Within r²SCAN+rVV10, the reaction Ru(chd)(CO)3 → Ru(chd)(CO)2* + CO (neutral ligand's displacement; chd = 1,3-cyclohexadiene) on α-phase Al₂O₃(0001) surface after hydroxylation, with an areal density of bridging OH of 15.3 nm⁻² (1.37 nm² cell) is found to have a ZPE contribution to the adsorption energy of the precursor state before reaction of 0.00 eV and a zero-point energy correction to the reaction energy from the separated reactants to the separated products of -0.09 eV.